Computed values

amorphous HfO2 with 6.7 OH per nm², then modified (added HCl: 5.0 per nm²), recoil ejection of HfCl3 from the surface, single trajectory, E_recoil = 8.154 eV, HfCl3 with its bridging ligands kicked collectively along the outward normal, 4 Hf–O + 1 Cl–Hf bonds to the surface, Hf depth 1.85 Å below the top atom, cell area 1.19 nm², 0 K, leaving fragment = kicked atoms + ligands still attached − any lost | r²SCAN molecular dynamics (remark: may be off, as the trajectory didn't conserve energy well; a learned potential made the glass) | rise of the departing fragment (at 23.8 fs) 0.53 Å | rise of the departing fragment (at 50.8 fs) 1.01 Å | rise of the departing fragment (at 88.3 fs) 1.52 Å | rise of the departing fragment (at 134.8 fs) 2.00 Å | rise of the departing fragment (at 200.8 fs) 2.50 Å | rise of the departing fragment (at 274.44 fs) 3.00 Å